Simulation summary

1. tetragonal strontium titanate, Tc_Ti, total magnetic moment 2 μB for q = +1 and 3 μB for q = 0: HISS (remark: depends on the cell's size; may include a distortion of the host itself; such values missed their lab check) Eem^vert (e⁻ capture, initial q = +1) 1.15 eV, vertical optical transition energy for electron ionization at q = 0 3.30 eV, vertical emission energy for radiative hole capture at charge state 0 0.76 eV, vertical optical transition energy for hole ionization at q = +1 2.91 eV
2. rutile germanium dioxide, Mn_Ge, total magnetic moment 3 μB for q = 0 and 4 μB for q = -1: HISS (remark: such values missed their lab check) Eem^vert (e⁻ capture, initial q = 0) 1.08 eV, vertical optical transition energy for electron ionization at q = -1 3.59 eV, vertical emission energy for radiative hole capture at charge state -1 1.45 eV, vertical optical transition energy for hole ionization at q = 0 3.96 eV
3. wurtzite gallium nitride, Fe_Ga–Nᵢ center, total magnetic moment 4 μB for q = +2 and 3 μB for q = +1: HSE (remark: may be a broken-symmetry spin state; such energies were too low in their lab check) Eem^vert (e⁻ capture, initial q = +2) 1.75 eV, vertical optical transition energy for hole ionization at q = +2 1.46 eV
4. monoclinic HfO2 in P21/c, Si on Hf's site next to W on Hf's site, net spin 0 μB at charge +2 and 1 μB at charge +1: r²SCAN (remark: such energies were too low in their lab check) Eem^vert (e⁻ capture, initial q = +2) 1.18 eV, vertical optical transition energy for electron ionization at q = +1 2.86 eV